{"formula": "STeTi", "case": "P substituting for S in a sheet, under +3% of biaxial strain in its plane, 1 in 12", "xc": "PBE", "remark": "doubtful", "vacuum work function [eV]": 5.09}
{"formula": "IrPt", "sg": "No. 123", "xc": "PBE", "mass density [g/cm3]": 21.36, "mean nearest-neighbour distance [Å]": 2.767, "mean interatomic distance between platinum and its 12 nearest neighbouring atoms [Å]": 2.772, "mean interatomic distance between iridium and its 12 nearest neighbouring atoms [Å]": 2.772}